When InGa2N2As (space group Imm2) (-1.5% biaxial strain in the (001) plane) is calculated with MACE-MPA-0 (machine-learned potential) (remark: doubtful: it relaxed to a cell whose proportions differ from the given one's by over 8%), the volume is 16.2 Å³ per atom.
When BaMnGa2Ge (barium manganese gallium germanide) (space group P4/mmm) (ε_biax = +1.2% in the (100) plane) is calculated with AM05, the density of states within about 0.2 eV of the Fermi level is 0.426 states/eV per atom, the energy relative to the unstrained cell is 3.979 meV/atom and the mean in-plane stress, positive in tension is 2.557 GPa.
When Nb3W (space group Pm-3n) is calculated with SCAN, the computed band gap is 0.00 eV.
We ran PET-MAD-S 1.6+D3(BJ) (machine-learned potential) on InGaAlAs3 (indium gallium aluminum arsenide) (space group P3m1) and found that its bulk modulus is 64 GPa.
We ran r2SCAN on the Sc-Ti-Ag compound ScTiAg8 (space group P4/m) and found that its density of states within about 0.2 eV of the Fermi level is 0.291 states/eV per atom.
When Sc2MoC2 (scandium molybdenum carbide) (space group C2/c) is calculated with MACE-MPA-0 (machine-learned potential), the lowest optical phonon at the zone centre (negative if imaginary) is 125.5 cm⁻¹.
When ScHfP2 (scandium hafnium phosphide) (space group P4/mmm) is calculated with HSE06, the elastic Debye temperature is 459.4 K.
When the Rh-Ni-Cu-Al compound RhNiCuAl3 (space group Amm2) is calculated with PBEsol, the bulk modulus is 151 GPa.
When uzonite (tetraarsenic pentasulfide) (at 1 GPa) is calculated with r2SCAN+D3(BJ), the lowest optical phonon at the zone centre (negative if imaginary) is 36.37 cm⁻¹.
When Ta4GaInC2 (tantalum gallium indium carbide) (space group P-6m2) is calculated with PET-OMat-S (machine-learned potential), the energy of formation is -0.49 eV per atom.
We ran PBEsol on PdGaAl (space group F-43m) (remark: doubtful: two programs disagree under PBEsol) and found that its electron-phonon coupling constant λ is 0.507.
When Rb2Mg2H4ClF (space group I4/mmm) is calculated with PBEsol+D3(BJ)-ATM, the hole mass (harmonic mean over directions) is 0.596 m_e, the shear modulus (Hill average) is 29.99 GPa, the Young's modulus (Hill average) is 72.98 GPa, the highest zone-centre vibration of the computed cell is 1128 cm⁻¹, the Poisson's ratio (Hill average) is 0.217 and the longitudinal speed of sound in a polycrystal is 5.239 km/s.
When Y2CoPtC (yttrium cobalt platinum carbide) (space group P4/mmm) is calculated with r2SCAN, the volume is 17.5 Å³ per atom.
When MnP-type palladium monosilicide (space group Pnma) (uniaxial strain ∥ [001]: -3.6%, transverse dimensions constant) is calculated with r2SCAN, the mean distance to the nearest neighbour is 2.420 Å, the shortest distance from Pd to its first shell of neighbours is 2.420 Å and the longest distance from Pd to its first shell of neighbours is 2.875 Å.
We ran AM05 on the La-Ru-Zn compound La3RuZn2 (space group P4/mmm) (ε_biax = -2.4% in the (001) plane) and found that its density of states within about 0.2 eV of the Fermi level is 1.016 states/eV per atom.
When PtRh (space group P4/mmm) is calculated with r2SCAN, the density of states within about 0.2 eV of the Fermi level is 1.704 states/eV per atom, the Drude plasma energy (mean over directions) is 9.127 eV, the Drude plasma energy (in the basal plane) is 9.031 eV, the Drude plasma energy (along c) is 9.318 eV, the resistivity times mean free path, ρλ (mean over directions) is 3.314 10⁻¹⁶ Ω m² and the resistivity times mean free path, ρλ (in the basal plane) is 3.369 10⁻¹⁶ Ω m².
We ran PBEsol on BaLiCu2 (space group R3m) (remark: without LO-TO splitting) and found that its top optical phonon is 344 cm⁻¹.
We ran LDA on scheelite-type calcium molybdate (space group I41/a) (ε_biax = +1% in the (001) plane) and found that its energy relative to the unstrained cell is 1.499 meV/atom and its mean in-plane stress, positive in tension is 1.917 GPa.
We ran HSE06 on the Ni-Co-Ga compound Ni2CoGa (space group F-43m) and found that its computed band gap is 0.00 eV.
When Ba2HfTaO6 (barium hafnium tantalum oxide) (space group P4/mmm) is calculated with PBEsol+U, the volume is 13.9 Å³ per atom.
We ran SevenNet-l3i5 (machine-learned potential) on KLi2F3 (potassium lithium fluoride) (space group I4/mmm) (remark: without LO-TO splitting) and found that its top optical phonon is 449 cm⁻¹.
We ran WC on chromium diphosphide (CrP2) (space group P-6m2) and found that its bulk modulus is 147 GPa.
We ran r2SCAN on Lu2HfZrN2O4 (space group C2) and found that its mean electron mass is 0.58 electron masses.
We ran PBEsol on the Ti-Zn compound Ti4Zn (space group I4/mmm) (remark: doubtful: it relaxed to a cell whose proportions differ from the given one's by over 8%) and found that its density of states within about 0.4 eV of the Fermi level is 1.220 states/eV per atom.